Calculated properties

crystal & space group & system & method & remark & result \\
\hline
atomic F adsorbed on dried amorphous SiO2, with strained, exposed Si and 1.4 free OH per nm² & - & coverage 0.69 per nm² & rev-vdW-DF2//r2SCAN+rVV10 & the same calculation in r2SCAN+rVV10 missed its lab check; one small patch, and a learned potential made the glass; the surface is metastable, as it has a lower form & adsorption energy (negative if bound) -3.29 eV; adsorption energy (against half a free F2 molecule) -2.11 eV \\
clean NiAl(110) with adsorbed W(CO)6 & - & coverage 1.08 per nm², intact & vdW-DF2 & the same calculation in r2SCAN+rVV10 missed its lab check; at best metastable, as a reacted form is lower in r2SCAN+rVV10 & adsorption energy (negative if bound) 0.82 eV \\
Mo(CH2CHCH)Cp(CO)2 adsorbed on Mo(110) & - & - & RPBE//rev-vdW-DF2 & the same calculation in rev-vdW-DF2 missed its lab check & formation energy (against Mo(s), CH4(g), H2O(g) and H2(g)) 10.80 eV \\
gas-phase ligand exchange RhCp(CO)2 + AlH3 → RhH(CO)2 + AlH2Cp & - & - & ωB97X-D3(BJ) & - & Rh-H distance (new bond in the first product) 1.52 Å; Rh-H Mayer bond order (new bond in the first product) 0.92; Hirshfeld charge on the Rh in the first product 0.08 e; Al-C distance (new bond in the second product) 2.23 Å; Al-C Mayer bond order (new bond in the second product) 1.88; Hirshfeld charge on the Al in the second product 0.40 e \\
gas-phase dissociative electron attachment e⁻ + Si(vinyl)Cl → SiCl⁻ + C2H3 & - & - & PBE0-D3(BJ)//ωB97X-D3(BJ) & not checked against measurements & thermochemical threshold energy at 0 K 2.20 eV \\
the gas-phase dissociative electron attachment e⁻ + n-C5H12 → nPr⁻ + C2H5 & - & parent molecule: pentane & CCSD(T)//ωB97X-D3(BJ) & not checked against measurements & thermochemical threshold energy at 0 K 3.75 eV \\
amorphous InGaZnO4 (cooled at 270 K/ps) & - & Ga atom (bonded to 4 O; 2.71 Å from the defect) at interstitial H (charge +1; as a hydroxyl; nearest metals Ga at 2.5 Å, Ga at 2.6 Å, Ga at 2.7 Å, In at 2.8 Å and Zn at 2.8 Å) & LAK on r2SCAN geometries & such values missed their lab check; a learned potential made the glass & quadrupole coupling C_Q of ⁷¹Ga 19.6 MHz \\
non-crystalline Al2O3 with 7.2 surface OH groups per square nanometer & - & reaction O-H* + AlMe3 → O-AlMe2* + CH4 (AlMe3 = trimethylaluminium) at a full inhibitor layer of (dimethylamino)trimethylsilane (bound by SiMe3(NMe2) + H* → SiC3H9* + C2H7N; 2.7 per nm²), less one molecule per cell,, 1.11 nm² cell & HSE06-D3(BJ)//r2SCAN+rVV10 & not checked against measurements; one patch of a glass that a learned potential made; the slab has a lower form & transition-state energy (relative to the separated reactants) -1.55 eV; activation barrier (from the adsorbed state) 0.28 eV; shift of the transition-state energy by the inhibitor (inhibited less uninhibited surface, each at its best site) -0.10 eV; reaction energy (from the separated reactants to the adsorbed products) -3.66 eV; reaction energy (from the separated reactants to the separated products) -3.39 eV \\
Ga-Zn-O in the amorphous phase (Ga:Zn at. ratio 1:5) & - & O atom (bonded to 4 Zn; 2.61 Å from the defect) at an O vacancy holding one H (charge -1; as H on metal; the missing O was bonded to 2 Ga and 1 Zn; nearest metals Ga at 1.7 Å, Zn at 1.8 Å, Ga at 2.5 Å, Zn at 3.1 Å and Zn at 3.3 Å) & r²SCAN & such values missed their lab check; a learned potential made the glass; metals trap two of the electrons, and in HSE06 such forms are almost never as stable as charge +1; the sign means little, as η is near 1 & quadrupole coupling C_Q of ¹⁷O -1.70 MHz; field-gradient asymmetry η 0.95 \\
reaction 3 Mo((CH3)3CN)2(N(CH3)2)2(g) + SiH3CH3(g) → Mo3Si(s) + 6 CH3C(CH2)CH3(g) + 6 CH3NCH2(g) + HCN(g) + 17/2 H2(g) + 5/2 N2(g) & - & - & optB88-vdW//rev-vdW-DF2 & this method missed its lab check, putting depositions too far uphill & electronic reaction energy 13.06 eV; reaction free energy with each gas at 1 bar (200 °C) -3.26 eV; reaction free energy with each gas at 1 bar (300 °C) -6.14 eV; reaction free energy with each gas at 1 bar (400 °C) -9.02 eV \\
isolated system of one neutral rubidium atom and one neutral yttrium atom & - & lowest electronic state found, head-on collision, by centre-of-mass energy & scalar-relativistic ωB97M-V & not checked against measurements & distance of closest approach (at 1000 eV) 0.636 Å; distance of closest approach (at 3000 eV) 0.4551 Å \\
gas-phase dissociative electron attachment e⁻ + SiPhF2 → SiF2 + Ph⁻ & - & - & ωB97M-V//ωB97X-D3(BJ) & not checked against measurements & thermochemical threshold energy at 0 K 0.90 eV \\
monoclinic HfO2 & - & substitutional cobalt impurity at the hafnium site, in its lowest form at each charge & HSE & the supercell may bias an open shell's anisotropy; not checked against measurements & lowest principal value of the elastic dipole (positive if it expands the crystal) (charge -2, Fermi level at the valence band top) -1.4 eV; middle principal value of the elastic dipole (positive if it expands the crystal) (charge -2, Fermi level at the valence band top) -0.9 eV; highest principal value of the elastic dipole (positive if it expands the crystal) (charge -2, Fermi level at the valence band top) 8.0 eV \\
fluorinated rutile SnO2(110), with 4.7 terminal F and 4.7 bridging F per nm², after replacing 2.3 O per nm² by 2 F each & - & 1.29 nm² cell & rev-vdW-DF2//r2SCAN+rVV10 & a rebuilt layer, which a real surface needn't reach; sensitive to the slab's thickness & shift of the vacuum level from the unmodified surface (against the potential deep in the slab) 0.33 eV \\
TiN(100) (bare) versus OH-terminated a-SiO2 at 4.1 per nm² & - & initial uptake of (2,4-dimethylpentadienyl)(ethylcyclopentadienyl)ruthenium after the inhibitor acetylacetone (enol) (100 Pa; a full layer wherever it stays), precursor at 10 Pa & transition-state theory on r2SCAN+rVV10 (no better than guessing on published processes) & this method missed its lab check on sticking probabilities; first steps on ideal surfaces, not a film's selectivity; one patch of a glass that a learned potential made; the limits are for a further step that takes 1 s or no time; the slab has a lower form; this approach missed its lab check on selectivity; uptake on SiO2 is rough; uptake on TiN(100) is rough & lower limit of log10 of the uptake rate on TiN(100) over that on SiO2 (150 °C) -62.0; upper limit of log10 of the uptake rate on TiN(100) over that on SiO2 (150 °C) -54.2 \\
adsorbed TiNF2 on N/Ti-terminated TiN(100) & - & - & RPBE//rev-vdW-DF2 & the same calculation in rev-vdW-DF2 missed its lab check & formation energy (against Ti(s), HF(g), NH3(g) and H2(g)) -3.40 eV \\
amorphous Ta2O5 with 4.7 OH per nm² & - & reaction OH* + BuSH → SBu* + H2O (BuSH = butanethiol), 1.27 nm² cell & r2SCAN+rVV10 & this method missed its lab check on barriers; a lower path may exist; one patch of a glass that a learned potential made; the slab has a lower form & activation barrier (from the adsorbed state) 1.09 eV; transition-state energy (relative to the separated reactants) -0.17 eV \\
hcp Ru (10-13)[1-210] symmetrical tilt grain boundary containing P & - & substituting for Ru, 2.25 solute atoms per nm² & r2SCAN + Landauer transport & this method missed its lab check on pure metals' clean boundaries; may not be converged & specific resistance added to the clean boundary's 0.139 fΩ m²; specific resistance 0.458 fΩ m²; mean electron reflection probability 44.6 %; Landauer conductance per area 0.9738 ×10¹⁵ S/m² \\
titanium-doped Hf0.5Zr0.5O2 in the polar Pca2_1 phase, Ti on 6.25% of cation sites & - & clamped to the polar phase's (111) plane at -1% biaxial strain, in its own lowest orientation, one quasi-random Hf15Zr15Ti2O64 cell & r2SCAN+rVV10 & not checked against measurements & shortest edge of the pseudocubic cell 5.000 Å; middle edge of the pseudocubic cell 5.031 Å; longest edge of the pseudocubic cell 5.217 Å \\
In-Zn-O in the amorphous phase (In:Zn at. ratio 1:3) & - & O atom (bonded to 4 Zn; 3.61 Å from the defect) at interstitial H (charge -1; as a hydroxyl; nearest metals Zn at 2.2 Å, Zn at 2.3 Å, Zn at 2.4 Å, Zn at 2.6 Å and In at 2.8 Å) & r²SCAN & not checked against measurements; a learned potential made the glass; it may ionize in a larger cell; metals trap two of the electrons, and in HSE06 such forms are almost never as stable as charge +1; without the cell's charged background, about 0.2 eV higher per unit of positive charge; with the core hole its sign may differ & initial-state O 1s binding-energy shift (relative to its element's mean in the defect-free film) 0.06 eV; initial-state O 1s binding-energy shift (relative to the same atom without the defect) 0.06 eV \\
non-crystalline Ga2O3 & - & O atom (of a hydroxyl; neighbours Ga at 1.85 Å (which has 4 O), Ga at 1.94 Å (5 O); H at 1.008 Å; 1.01 Å from the defect) at interstitial H (charge +1; as a hydroxyl; nearest metals Ga at 2.2 Å, Ga at 2.3 Å, Ga at 2.6 Å, Ga at 2.9 Å and Ga at 2.9 Å), 1 eV broadening, energy scale calibrated to ZnO's measured peak & LAK with a full core hole on r2SCAN geometries & not checked against measurements; a learned potential made the glass; includes a lasting rearrangement of the glass & peak cross-section of the O K-edge absorption (the only peak) 1.36 Mb \\
Br/Si(001)-(2×1) & - & reaction H2(g) + Br* → H* + HBr(g) (exchange with a surface group; the two bonds swap partners) at a surface Si atom, 2.36 nm² cell & rev-vdW-DF2//r2SCAN+rVV10 & not checked against measurements & activation barrier (from the adsorbed state) 1.95 eV; transition-state energy (relative to the separated reactants) 1.92 eV; reverse barrier (from the adsorbed products) 1.32 eV \\
glassy CaMgSi2O6 & - & reaction Mg-O + H2O → Mg-OH + H-O of one molecule with one Mg-O bond, at one 2.02 Å bond picked for a low transition state and for a low product, with the attacked Mg bonded to 5 O, and the leaving O to 1 Si, 1 Mg and 1 Ca at angles of 88° and 118° to the bond & r2SCAN+rVV10 & barely checked against measurements; a learned potential made the glass; other bonds change too; probably about 0.2 eV too low, to judge by coupled cluster on molecules; the search is unsure in glasses with a metal; the attacked bond doesn't fully break; includes a lasting rearrangement of the glass & transition-state energy (relative to the free gas and the empty glass) -0.96 eV \\
gaseous In(OAc)2⁻ & - & singlet, anion of: bis(acetato)indium & ωB97X-D3(BJ) & - & Hirshfeld charge on the In atom 0.16 e; Hirshfeld charge on each acetato ligand -0.58 e \\
the gas-phase dissociative electron attachment e⁻ + GeMe2F → GeMeF⁻ + CH3 & - & - & ωB97M-V//ωB97X-D3(BJ) & not checked against measurements & thermochemical threshold energy at 0 K 1.00 eV \\
bare Rh(111) & - & N atom (in C6H18N3Sn; bonded to 2 C and Sn) of reacted Sn(NMe2)4 (split into C6H18N3Sn (on Rh) and C2H6N (on Rh)), coverage 1.01 per nm² & r2SCAN ΔSCF on r2SCAN+rVV10 geometries & not checked against measurements; other products may be lower & initial-state part of the N 1s shift (relative to N bonded to 2 C and Sn in gaseous Sn(NMe2)4, after adding the adsorbate-free surface's work function) 1.63 eV \\
RuAl & Pm-3m & (111) surface, outer planes as cut: Al/Ru/Al/Ru at depths of 0.0/0.9/1.7/2.6 Å & optB88-vdW//rev-vdW-DF2 & not checked against measurements & work function 4.68 eV \\
Me-amd* + SiI* formation from SiIN(C(CH3)(NCH3))(CH3)* on (111)-oriented, Si-terminated CoSi2 & - & Me-amd: N,N'-dimethylacetamidinate & harmonic transition-state theory on optB88-vdW//rev-vdW-DF2 & the same calculation in rev-vdW-DF2 missed its lab check on barriers & log10 of the forward rate constant in s⁻¹ (200 °C) 1.2; log10 of the forward rate constant in s⁻¹ (300 °C) 3.2; log10 of the forward rate constant in s⁻¹ (400 °C) 4.6; log10 of the backward rate constant in s⁻¹ (300 °C, per site at unit coverages) 6.1 \\
the Σ13 (320)[001] symmetric tilt grain boundary in CsCl-type RhAl & - & - & r2SCAN + Landauer transport & this method missed its lab check on pure metals' clean boundaries & specific resistance 3.98 fΩ m²; mean electron reflection probability 62.8 %; Landauer conductance per area 0.1580 ×10¹⁵ S/m² \\
an isolated pair of neutral F and Tc atoms & - & lowest electronic state found, relative to the separate atoms & scalar-relativistic LDA & not checked against measurements & interaction energy (0.2 Å apart) 7351.9 eV; interaction energy (0.25 Å apart) 4578.7 eV; interaction energy (0.3 Å apart) 2979.1 eV; interaction energy (0.35 Å apart) 2023.9 eV; interaction energy (0.4 Å apart) 1431.0 eV; interaction energy (0.45 Å apart) 1043.7 eV \\
O vacancy near the amorphous Al2O3/β-Ga2O3(-201) interface & - & 5.0 Å into the amorphous Al2O3 from interface 1, total charge 0, reaction: the O vacancy + H2 → 2 H on its cations & r²SCAN & one path at one site in one model; not checked against measurements & energy of the final state relative to the neutral site alone and H2 in the gas -0.34 eV \\
fragmentation of an isolated MoCl2(OH) molecule into MoCl2⁻ and OH upon electron attachment & - & - & r2SCAN-D4//ωB97X-D3(BJ) & not checked against measurements & thermochemical threshold energy at 0 K 1.93 eV \\